Simulation summary

## WRh$_{4}$Pt$_{4}$ (001) in No. 139, film 3.9 angstroms in thickness
r2SCAN meta-GGA results
electron work function: 5.4 eV

## MgHgS$_{2}$ in No. 8
HSE06 hybrid DFT results
calculated E$_{g}$^dir: 2.371 eV
directionally averaged hole effective mass (harmonic mean): 1.010 mₑ